DFT results

Q: What does r2SCAN meta-GGA give for substitutional B in the Σ5 (210) symmetric tilt grain boundary about [001] in diamond-cubic Si (substituting on the most open Si site, charge 0, one solute atom per 0.99 nm²) (remark: not checked against measurements; a carrier is delocalized, so it depends on the cell's size)?
A: The E_seg vs. substitutional solute in bulk Si (E_seg < 0: segregation favored) is 0.18 eV.